Computed values

Formula  Symmetry  Case  Method  Remark  Result
amorphous Y2Si2O7  -  reaction Si-O + NH3 → Si-NH2 + H-O of one molecule with one Si-O bond, at one 1.67 Å bond picked as typical, with the attacked Si bonded to 4 O, and the leaving O to 2 Si at an angle of 123° to the bond  r²SCAN on r²SCAN+rVV10 geometries  barely checked against measurements; a learned potential made the glass; other bonds change too; probably about 0.2 eV too low, to judge by coupled cluster on molecules; the search is unsure in glasses with a metal  ΔE‡ (relative to the separated gas molecule and glass) 2.98 eV
reaction TiCpCl3* + Si* → TiCpCl2* + SiCl* on Si-terminated TiSi(210) (axes b < c < a)  -  -  RPBE//rev-vdW-DF2  this method puts whole depositions too far uphill  Δ_rE for separately adsorbed species -0.20 eV
amorphous gallium zinc oxide with an atomic Ga:Zn ratio of 5:1  -  Ga atom (bonded to 5 O; to 4 O without the defect; 2.53 Å from the defect) at interstitial H (charge -1; as a hydroxyl; nearest metals Ga at 2.5 Å, Zn at 2.6 Å, Ga at 2.7 Å, Zn at 2.8 Å and Ga at 3.0 Å)  HSE06 on r²SCAN geometries  such values missed their lab check; a learned potential made the glass; metals trap two of the electrons  C_Q(⁷¹Ga) 12.0 MHz
amorphous phase of In-Ga-Zn-O with 1:2:1 cation stoichiometry  -  O atom (bonded to 1 In, 1 Ga and 1 Zn at 1.81 to 2.14 Å), pristine structure from quench run 7  HSE06 on r²SCAN geometries  such values missed their lab check; a learned potential made the glass  ¹⁷O quadrupolar coupling constant C_Q 5.62 MHz
layered hexagonal (held flat) AlN with Hf on 6.25% of the cation sites and compensating vacancies on 2.08% of the cation sites  -  clamped to the wurtzite phase's (0001) plane at -2% biaxial strain, one quasi-random Al44Hf3N48 cell  r²SCAN+rVV10  -  V/N_cation 18.93 Å^3; lattice parameter ratio c/a 1.503; σ_∥ (mean in-plane stress, tensile positive) -42.8 GPa
aqueous [Ni(NH3)4(H2O)2]³⁺  -  octahedral, doublet  B3LYP-D4/C-PCM with 12 explicit outer waters  -  Ni–NH₃ distance (mean) 1.952 angstrom; mean bond length ⟨Ni–O_w⟩ 2.189 angstrom; number of H-bonds donated to outer-shell waters 12; number of H-bonds accepted from outer-shell waters 2
2H-aluminum nitride  -  native Al interstitial (Al_{i}), spin magnetic moments of 0 and 1 μB in charge states +3 and +2, respectively, metastable in charge state +2  HSE06 hybrid DFT  one charge is never the lowest (negative U); one vibration describes it poorly; from an extrapolated curve; such barriers missed their lab check, and real ones can be far lower  classical electron capture barrier at charge +3 from the configuration coordinate diagram 0.07 eV; ΔE_b for e⁻ capture (Marcus), initial charge state +3 0.01 eV; E_b (Marcus), hole capture, q = +2 0.81 eV
clean monoclinic HfO2(001) surface  -  surface O atom (bonded to 2 Hf, and to Al of the adsorbate; 0.1 Å below the adsorbate-free surface's top heavy atom) beside intact adsorbed AlMe2(OiPr), surface coverage 0.95 nm⁻²  r²SCAN ΔSCF on r²SCAN+rVV10 geometries  its lab check passed, but had no case like this; the surface is metastable, as it has a lower form; at best metastable, as a reacted form is lower; a bond of the surface opens  O 1s binding energy (referenced to the vacuum level of the adsorbate-free surface, calibrated to one measured line) 536.11 eV; O 1s BE shift from the substrate signal 0.06 eV; initial-state term of ΔE_B(O 1s) relative to the substrate line -0.31 eV; O 1s XPS shift due to final-state effects, measured from the substrate's own peak 0.37 eV
cubic nickel disilicide  Fm-3m  molybdenum impurity atoms dissolved, chemical-potential range limited by precipitation of the pure elements or by vacancies forming spontaneously, without other compounds as competing phases  r2SCAN meta-GGA  not checked against measurements; this route is in doubt  Q_int (equilibrium, Ni-rich, from the most stable site) 5.46 eV; Q_int (equilibrium, Si-rich, from the most stable site) 5.46 eV
Pt_3 cluster on β-Si3N4(10-10) with 4.5 NH2 and 4.5 NH groups per nm²  -  minimum-energy configuration found, non-reacted with the surface  DFT (PBEsol)  the same calculation in r2SCAN+rVV10 missed its lab check; may include a change of the surface itself; the program warned about an electronic state  cohesive energy per atom of the adsorbed cluster, including its bonding to the surface, vs. free atoms (positive = bound) 4.35 eV
LaAlO3 glass  -  reaction Al-O + NH3 → Al-NH2 + H-O of one molecule with one Al-O bond, at one 1.78 Å bond picked for a low transition state and for a low product, with the attacked Al bonded to 4 O, and the leaving O to 3 Al and 1 La at angles of 91°, 92° and 175° to the bond  transition-state theory on r²SCAN+rVV10  not checked against measurements; a learned potential made the glass; other bonds change too; the search is unsure in glasses with a metal; no tunnelling or back reaction  log10 of the rate constant in s⁻¹ from the pre-reaction complex at 400 °C 7.4; log₁₀ of the pseudo-first-order rate constant per bond in s⁻¹, in equilibrium with gas at 1 bar and 400 °C 4.5; log10 of the rate constant in s⁻¹ from the pre-reaction complex at 900 °C 9.9; log₁₀ of the pseudo-first-order rate constant per bond in s⁻¹, in equilibrium with gas at 1 bar and 900 °C 4.5
bixbyite-structured Y2O3 (111) surface without adsorbates  -  etch step *OH + *OH → *O + H2O(g) (H2O forming from OH and a neighbouring OH; once the site has reacted with 2 HCl), computational cell spanning 1.94 nm² in the surface plane  r²SCAN+rVV10  the initial surface may have a lower form  slab valence band maximum (VBM) including surface states, relative to vacuum, before reaction -5.82 eV; lowest unoccupied level of the slab relative to the vacuum level before reaction -2.30 eV